Calculated properties

HSE12s predicts that ZrRh2Cu (P4/mmm) has a lowest ω_opt(Γ) (< 0 if imaginary) of 140.0 cm^-1.

DFT (r2SCAN) gives ordered In0.8Ga0.2N (I-4) a crystallographic density D_x of 6.787 g cm⁻³, an average nearest-neighbor distance ⟨d_NN⟩ of 2.057 Å, a cell parameter a of 7.733 Å, a unit-cell edge length c of 4.902 Å and an average of the 4 shortest interatomic distances from the N site of 2.122 Å.